compound; system; method; average Ti–O bond distance for coordinated carboxy groups [Å]; mean length of the Ti–N bonds to the ligand's amine donors [Å]; average Ti–O(oxo) bond length [Å]; average Ti–OH bond length [Å]; number of hydrogen bonds donated to outer-sphere water molecules; number of H-bonds accepted from outer-shell waters
aqueous species TiO(C2H4NO2)2(OH)⁻; "octahedral, singlet, ligand bound by 2 amine N and 2 carboxyl O; ligand, in any protonation state: glycinate"; B3LYP-D4/C-PCM with 12 explicit outer waters; 2.079; 2.292; 1.688; 1.872; 2; 8